First-principles data

[PBEsol] Cd2Mg2S3Te in R3m: bulk elastic modulus = 52 GPa
[PBEsol] double perovskite Sr2AlTaO6 in Fm-3m, at 5 GPa: bulk elastic modulus = 205 GPa
[PBEsol] N3Sc2Y in Immm: bulk elastic modulus = 194 GPa
[PET-OMAD-S (machine-learned potential)] C2Ge5Si3 in R3m: bulk elastic modulus = 96 GPa
[PET-OMat-S (machine-learned potential)] Al6NbNi4W in C2/m: bulk elastic modulus = 153 GPa
[HSE06] Ni2Sn in Fd-3m: bulk elastic modulus = 149 GPa
[PBEsol] P2Ta in P-1: bulk elastic modulus = 177 GPa
[rVV10] HfMoS3Te in P3m1: bulk elastic modulus = 42 GPa
[PBEsol] PdSnY2 in Amm2: bulk elastic modulus = 79 GPa
[PBEsol] BMo2P in P6_3/mmc: bulk elastic modulus = 253 GPa
[rVV10] HfS3Se3V2 in P3m1: bulk elastic modulus = 39 GPa
[PBEsol] MoNi2Ru in P4/mmm: bulk elastic modulus = 272 GPa
[PBEsol] AuCu3-type Tl3Y: bulk elastic modulus = 57 GPa
[PET-OMat-S (machine-learned potential)] Al2MgPdPt2Zr3 in Amm2: bulk elastic modulus = 129 GPa
[HSE06] B2NNi2Sr in I4/mmm: bulk elastic modulus = 151 GPa
[PET-OMat-S (machine-learned potential)] LiRhS2 in P-3m1: bulk elastic modulus = 74 GPa
[PET-MAD-S 1.6 (machine-learned potential)] Ti2PtPd in Cmmm: bulk elastic modulus = 172 GPa
[rVV10] STeV in P3m1: bulk elastic modulus = 33 GPa
[PBEsol] AgLaSe3Sr in C2/m: bulk elastic modulus = 49 GPa
[PBEsol] CdNaO2Rb in C2/m: bulk elastic modulus = 37 GPa
[PET-OMAD-S (machine-learned potential)] Be4HgSe4Te in Imm2: bulk elastic modulus = 67 GPa
[LDA] BeCu2GeS4 in I-42m: bulk elastic modulus = 99 GPa
[GFN1-xTB (tight binding)] Ga6PAs5 in C222: bulk elastic modulus = 58 GPa
[PET-MAD-S 1.6 (machine-learned potential)] Ga2K2S2SeTe in Pm: bulk elastic modulus = 13 GPa